Computed values

the reaction CHCHCHCH* → CHCHCHC* + H* on Si-terminated C54-TiSi2(111) | r2SCAN+rVV10//rev-vdW-DF2 (remark: the same calculation in rev-vdW-DF2 missed its lab check) | activation energy (Ea) relative to the adsorbed reactant state 1.14 eV
BH* → B* + H* on B-precovered Mo(110) (23.2 B atoms/nm²), 1.12 nm² cell | optB88-vdW//rev-vdW-DF2 (remark: the same calculation in rev-vdW-DF2 missed its lab check on clean surfaces' barriers) | activation energy (Ea) relative to the adsorbed reactant state 0.12 eV | reverse activation energy relative to the separately adsorbed products 0.52 eV | change in transition-state energy from the clean surface, with both energies relative to the gas -0.70 eV